Simulation summary

Crystal	Space group	Functional	Result
K2ZrI2Cl4	I4/mmm, No. 139	r²SCAN+rVV10	nearest neighbours (Zr–Cl) 2.45 Å; nearest neighbours (Zr–I) 2.89 Å; nearest neighbours (K–I) 3.62 Å
PdSiSb	P21/c, No. 14	r²SCAN	states at the Fermi level per eV per atom of its element (Pd 4d) 0.032; states at the Fermi level per eV per atom of its element (Si 3p) 0.053; states at the Fermi level per eV per atom of its element (Sb 5s) 0.009; states at the Fermi level per eV per atom of its element (Sb 5p) 0.084
RbKNa2I4	P2/m	r²SCAN shifted to the HSE06 gap+SOC	onset of direct absorption at 1 per μm 4.49 eV; calculated onset above band gap 0.03 eV; onset of direct absorption at 10 per μm 5.57 eV; direct absorption at 589 nm 0.00 per μm; efficiency of an ideal solar cell 0.5 μm thick by direct absorption 0.0 %
LaFe2Al	R3m, No. 160	r²SCAN+SOC	magnetic anisotropy constant 1.94 MJ/m³; magnetic anisotropy energy 0.50 meV per magnetic atom; magnetic anisotropy field 8.4 T; magnetic hardness parameter 2.69; bound on the energy product 67 kJ/m³; spin magnetisation 0.58 T
SrGeN2	P21/c, No. 14	r²SCAN shifted to the HSE06 gap	onset of direct absorption at 1 per μm 4.12 eV; calculated onset above band gap 0.19 eV; onset of direct absorption at 10 per μm 4.86 eV; direct absorption at 589 nm 0.00 per μm; efficiency of an ideal solar cell 0.5 μm thick by direct absorption 0.0 %
TlHgRu2O8	C2/m, No. 12	r²SCAN	sizes of spin moments (with spin-orbit coupling, Ru) 0.40 μB
CoAuTe2	R-3m	HSE06	calculated band gap 0.00 eV
YPd4Ga8	I4/mmm, No. 139	r²SCAN	states at the Fermi level 0.27 per eV per atom